Simulation summary

1. SiO2 zeolite TON with 9 bridging CF2 groups: PBE-D3 index of refraction 1.554, zero-frequency dielectric constant 3.92, theoretical density 2.29 g/cc